Task: estimate the DFT-r2SCAN result for La8AgGa2 [C2/m].
Answer: density of electronic states at εF 0.88 per eV per atom

Task: estimate the r²SCAN + SOC result for RbNbV2O8 [Pnma].
Answer: magnitude of the valence-band spin splitting 0.00 meV, k-linear spin-splitting coefficient of the valence band 0.00 eV Å, CB spin splitting 0.00 meV and k-linear conduction-band spin-splitting coefficient 0.00 eV Å

Task: estimate the r²SCAN+U+rVV10 result for VBr3 [C2/c].
Answer: heat of formation -1.02 eV/atom
When VBr3 (R-3) is measured, the formation enthalpy is -433.5 kJ/mol (298 K).

Task: estimate the DFT-HSE06 result for Fe5Ti3O12 [P1].
Answer: computed direct gap Eg^dir 1.60 eV